Calculated properties

At the harmonic transition-state theory on RPBE//rev-vdW-DF2 level, scission of surface-bound CCHCCO into surface-bound CCHC and CO on Ru(10-11) shows a log10 of the rate constant of the forward reaction in s⁻¹ at 200 °C of 10.1, a log10 of the rate constant of the forward reaction in s⁻¹ at 300 °C of 10.6, a log10 of the rate constant of the forward reaction in s⁻¹ at 400 °C of 11.0 and a lg(k_rev/s⁻¹) at 300 °C, site-normalised, unit coverages of 4.1. At the harmonic transition-state theory on rev-vdW-DF2 level, MoO2Cl2* dissociation to MoO2Cl* + Cl* at the (110) surface of molybdenum (remark: this method missed its lab check on barriers; it probably has a faster way to split) shows a log10 of the rate constant of the forward reaction in s⁻¹ at 200 °C of 7.3, a log10 of the rate constant of the forward reaction in s⁻¹ at 300 °C of 8.2, a log10 of the rate constant of the forward reaction in s⁻¹ at 400 °C of 8.9, a lg(k_rev/s⁻¹) at 300 °C, site-normalised, unit coverages of 5.0 and a log10 of the probability of reaction per surface impingement from the gas at 300 °C of 0.0. According to harmonic transition-state theory on r2SCAN+rVV10//rev-vdW-DF2, the reaction Rh(cyclo[CH2CH2CHCHCH2CHCHCH])(Cp)* → Rh(Cp)* + cyclo[CH2CH2CHCHCH2CHCHCH]* on Rh(211) (remark: the same calculation in rev-vdW-DF2 missed its lab check on barriers; the barrier may be far too high, as the path may not begin at the reactant's lowest pose; the slab's lower magnetic state isn't used) has a log10 of the rate constant of the forward reaction in s⁻¹ at 200 °C of 4.1, a log10 of the rate constant of the forward reaction in s⁻¹ at 300 °C of 5.8, a log10 of the rate constant of the forward reaction in s⁻¹ at 400 °C of 7.0 and a lg(k_rev/s⁻¹) at 300 °C, site-normalised, unit coverages of -1.2.